We ran PET-OMAD-S (machine-learned potential) on Ru3P2 (P-3m1, trigonal) and found that its elastic stiffness constant C44 is 134.0 GPa, its Poisson's ratio νH in the Hill approximation is 0.344, its longitudinal wave velocity of the polycrystalline aggregate is 6.106 km s⁻¹, its S-wave velocity of the polycrystalline material is 2.979 km s⁻¹ and its Debye temperature ΘD from the average sound velocity is 418.6 K.

When TaNbCr2C2 (P3m1) is calculated with PET-OMat-S (machine-learned potential), the elastic stiffness constant C44 is 67.37 GPa, the highest Γ-point phonon frequency of the simulation cell is 636.6 cm⁻¹, the Poisson's ratio νH in the Hill approximation is 0.309, the longitudinal wave velocity of the polycrystalline aggregate is 6.212 km s⁻¹, the S-wave velocity of the polycrystalline material is 3.266 km s⁻¹ and the Debye temperature ΘD from the average sound velocity is 475.0 K.

When SnGeSeTe (R3m, rhombohedral) is calculated with MACE-MPA-0 (machine-learned potential), the elastic stiffness constant C44 is 15.94 GPa, the Poisson's ratio νH in the Hill approximation is 0.294, the longitudinal wave velocity of the polycrystalline aggregate is 2.838 km s⁻¹, the S-wave velocity of the polycrystalline material is 1.534 km s⁻¹ and the Debye temperature ΘD from the average sound velocity is 166.6 K.

We ran PET-OMat-S (machine-learned potential) on Rh2PtTi4 (R-3m, rhombohedral) and found that its elastic stiffness constant C44 is 12.84 GPa, its highest Γ-point phonon frequency of the simulation cell is 247.5 cm⁻¹, its Poisson's ratio νH in the Hill approximation is 0.417, its longitudinal wave velocity of the polycrystalline aggregate is 4.777 km s⁻¹, its S-wave velocity of the polycrystalline material is 1.798 km s⁻¹ and its Debye temperature ΘD from the average sound velocity is 238.9 K.

We ran MACE-MPA-0 (machine-learned potential) on ScInO3 (R3c) and found that its elastic stiffness constant C44 is 70.87 GPa, its highest Γ-point phonon frequency of the simulation cell is 605.9 cm⁻¹, its Poisson's ratio νH in the Hill approximation is 0.308, its longitudinal wave velocity of the polycrystalline aggregate is 6.857 km s⁻¹, its S-wave velocity of the polycrystalline material is 3.614 km s⁻¹ and its Debye temperature ΘD from the average sound velocity is 516.6 K.

We ran PET-OMat-S (machine-learned potential) on SrCaMgGa7 (P-4m2) (2 + 2 superlattice) and found that its elastic stiffness constant C44 is 22.13 GPa, its Poisson's ratio νH in the Hill approximation is 0.279, its longitudinal wave velocity of the polycrystalline aggregate is 4.005 km s⁻¹, its S-wave velocity of the polycrystalline material is 2.218 km s⁻¹ and its Debye temperature ΘD from the average sound velocity is 263.6 K.

Measurements on AlSb (F-43m) find a longitudinal speed of sound of 4.85 km/s (298 K), a transverse speed of sound of 2.84 km/s and a Debye temperature of 292 K (referred to 0 K). Measurements on AlSb (zincblende, F-43m) find a Poisson's ratio of 0.33. When AlSb (P63/mmc, hexagonal) is calculated with PET-OMAD-S (machine-learned potential), the elastic stiffness constant C44 is 15.83 GPa, the Poisson's ratio νH in the Hill approximation is 0.382, the longitudinal wave velocity of the polycrystalline aggregate is 4.089 km s⁻¹, the S-wave velocity of the polycrystalline material is 1.790 km s⁻¹ and the Debye temperature ΘD from the average sound velocity is 211.4 K.

When CoRu2Sb (P4/mmm, tetragonal) is calculated with PET-OMat-S (machine-learned potential) (remark: not the ground state), the elastic stiffness constant C44 is 99.64 GPa, the highest Γ-point phonon frequency of the simulation cell is 231.4 cm⁻¹, the Poisson's ratio νH in the Hill approximation is 0.331, the longitudinal wave velocity of the polycrystalline aggregate is 5.085 km s⁻¹, the S-wave velocity of the polycrystalline material is 2.557 km s⁻¹ and the Debye temperature ΘD from the average sound velocity is 348.0 K.